At the r2SCAN+rVV10 level, Ni$_{2}$MnTaO$_{6}$ [R3, no. 146] (remark: doubtful: it includes the strain energy of another functional's geometry) shows a ΔE$_{f}$ of -2.1 eV per atom.